Calculated properties

* initially bare ZrN(100), after adsorbing 7.2 O per nm², 0.84 nm² cell: r²SCAN+rVV10 (remark: a rebuilt layer, which a real surface needn't reach; from a provisional projection; the slab may be too thin) ICOHP(O-Zr), mean for added O bonded to 3 Zr -4.19 eV, mean BO(O–Zr) by ICOBI, added O bonded to 3 Zr 0.58